Simulation summary

TASK run on interstitial O near the interface of HfO2 on Si(001), 0.9 Å into the Si from interface 2, the lower (001) face of Si against HfO2, bonded to 2 Si at charge 0, bonded to 2 Si at charge -2 (remark: one site in one model; one charge is only metastable; the defect moves or rebonds away from this site; the same calculation in HSE06 missed its lab check) finished: E(0/-2) − EV, with EV of Si = 1.43 eV
TASK run on O vacancy near the interface in HfO2/SiO2/Si(110), at 0.3 Å from interface 2 into a-SiO2 (first a-SiO2/HfO2 interface), site bonded to 1 Hf plus 1 Si (remark: one site in one model; a metastable level in HSE06; includes a wider rearrangement of the stack; the same calculation in HSE06 missed its lab check) finished: E(+1/0) − EV, with EV of Si = 0.06 eV
HISS run on near-interfacial V_Si center in a Si4O5N2-on-Si(001) stack, depth 3.4 Å in Si (interface 1), site coordinated by 4 Si (remark: one site in one model; one charge is only metastable; a nearby site is lower; a lower state of another sort isn't counted; the same calculation in HSE06 missed its lab check) finished: E(+2/+1) − EV, with EV of Si = -0.06 eV
HSE06 run on O vacancy with added 2 H near the interface of SiO2 on Si(001) (model 2), at a depth of 0.8 Å in the Si from interface 1 (remark: one site in one model; a metastable level; this method missed its lab check) finished: E(+2/+1) − EV, with EV of Si = 0.29 eV, E(-1/-2) − EV, with EV of Si = 1.11 eV
r²SCAN run on O vacancy near the interface in ZrO2/SiO2/Si(001), 0.4 Å into the a-SiO2 layer from interface 3, its second interface with ZrO2, bonded to 1 Si and 2 Zr (remark: one site in one model; one charge is only metastable; not converged with the cell's size; the same calculation in HSE06 missed its lab check) finished: E(+1/0) − EV, with EV of Si = -1.19 eV
TASK run on Si on Hf's site near the interface of Hf0.5Zr0.5O2/SiO2 on Si(001), 0.8 Å into the amorphous SiO2 from interface 2, the first interface of SiO2 with Hf0.5Zr0.5O2, at a site bonded to 5 O (remark: one site in one model; one charge is only metastable; includes a wider rearrangement of the stack; not converged with the cell's size; the same calculation in HSE06 missed its lab check) finished: E(0/-1) − EV, with EV of Si = 2.96 eV, E(0/-2) − EV, with EV of Si = 1.95 eV
TASK run on P on the Si site near the interface of Si3N4 on Si(001), at a depth of 1.2 Å in the Si from interface 1 (remark: one site in one model; one charge is only metastable; the same calculation in HSE06 missed its lab check) finished: E(+1/0) − EV, with EV of Si = 1.30 eV, E(+1/-1) − EV, with EV of Si = 1.23 eV, E(0/-1) − EV, with EV of Si = 1.16 eV
HSE06 run on near-interfacial V_Si center in an Al2O3-on-Si(001) stack, 1.8 Å into the Si from interface 2, the lower (001) face of Si against Al2O3, at a site bonded to 4 Si (remark: one site in one model; one charge is only metastable; the defect moves or rebonds away from this site; includes a wider rearrangement of the stack; this method missed its lab check) finished: E(+1/0) − EV, with EV of Si = -0.80 eV, energy from the +1/0 defect level up to the conduction band minimum of silicon = 1.93 eV, +1/0 CTL referenced to the VBM of amorphous Al2O3 = 2.62 eV, conduction band minimum of amorphous Al2O3 minus the (+1/0) charge transition level = 2.82 eV
r²SCAN run on interstitial H near the interface of Si2N2O on Si(001), 0.1 Å into the amorphous Si2N2O from interface 2, bonded to 1 N at charge +1, bonded to 1 Si at charge -1 (remark: one site in one model; a metastable level in HSE06; its depth differs with its charge; the same calculation in HSE06 missed its lab check) finished: E(0/-1) − EV, with EV of Si = 0.19 eV
HSE06 run on Si vacancy near the interface of pseudomorphic Si0.5Ge0.5 on Si(001), depth 7.5 Å in Si (interface 1), site coordinated by 4 Si (remark: one site in one model; one charge is only metastable; this method missed its lab check) finished: E(+1/0) − EV, with EV of Si = 0.15 eV, energy from the +1/0 defect level up to the conduction band minimum of silicon = 0.97 eV
HSE06 run on Au on Si's site near the interface of pseudomorphic Si0.75Ge0.25 on Si(001), depth 2.0 Å in Si (interface 1), site coordinated by 4 Si (remark: one site in one model) finished: E(0/-1) − EV, with EV of Si = 0.63 eV, energy from the 0/-1 defect level up to the conduction band minimum of silicon = 0.50 eV